Relaxed structures from a DFT study of gaseous Te(OiPr)2; name: diisopropoxotellurium

They can include metastable forms and fragments. An ion may have rearranged or come apart. Learned potentials proposed many of the starting structures.

The neutral form of Te(OiPr)2 (6 C, 14 H, 2 O and 1 Te atoms, singlet), relaxed in ωB97X-D3(BJ):
23
pbc="F F F"
Te 1.845 -0.082 1.308
C 0.552 0.236 -1.969
C 1.536 1.186 -1.3
C 1.488 2.591 -1.882
O 1.239 1.31 0.106
H -0.476 0.617 -1.861
H 0.779 0.139 -3.043
H 0.598 -0.764 -1.511
H 2.559 0.78 -1.407
H 0.48 3.018 -1.76
H 2.207 3.248 -1.369
H 1.732 2.572 -2.956
C -1.432 -2.589 1.94
C -0.788 -1.215 1.83
C -1.688 -0.193 1.146
O 0.433 -1.387 1.083
H -2.365 -2.532 2.523
H -0.751 -3.298 2.434
H -1.67 -2.978 0.937
H -0.531 -0.848 2.841
H -2.622 -0.062 1.714
H -1.185 0.782 1.068
H -1.94 -0.533 0.129

The cation of Te(OiPr)2 (6 C, 14 H, 2 O and 1 Te atoms, charge +1, doublet), relaxed in ωB97X-D3(BJ):
23
pbc="F F F"
Te 0.327 -1.386 -1.097
C 2.164 0.764 -2.503
C 1.528 1.278 -1.224
C 0.33 2.183 -1.441
O 1.118 0.151 -0.366
H 1.418 0.267 -3.154
H 2.568 1.603 -3.09
H 2.994 0.073 -2.291
H 2.283 1.781 -0.602
H -0.444 1.677 -2.044
H -0.108 2.492 -0.482
H 0.64 3.088 -1.985
C -1.147 -2.179 2.742
C -0.815 -1.202 1.633
C -1.985 -0.349 1.18
O -0.363 -2.049 0.495
H -1.441 -1.615 3.64
H -0.275 -2.799 2.994
H -1.981 -2.834 2.45
H 0.044 -0.575 1.912
H -2.343 0.261 2.023
H -1.695 0.348 0.375
H -2.817 -0.98 0.833

The anion of Te(OiPr)2 (6 C, 14 H, 2 O and 1 Te atoms, charge -1, doublet), relaxed in ωB97X-D3(BJ):
23
pbc="F F F"
Te 0.523 -0.296 -1.253
C 0.993 3.983 -1.03
C 0.918 2.597 -0.38
C 1.67 2.571 0.957
O 1.429 1.639 -1.254
H 2.044 4.237 -1.253
H 0.572 4.768 -0.375
H 0.436 3.982 -1.981
H -0.154 2.383 -0.158
H 1.276 3.319 1.669
H 2.742 2.771 0.787
H 1.578 1.571 1.411
C -0.556 -2.883 1.319
C -1.171 -2.519 -0.038
C -2.12 -3.62 -0.528
O -0.178 -2.298 -0.99
H 0.1 -2.064 1.656
H -1.328 -3.056 2.092
H 0.059 -3.794 1.219
H -1.775 -1.593 0.111
H -2.559 -3.332 -1.497
H -1.561 -4.56 -0.676
H -2.939 -3.806 0.19
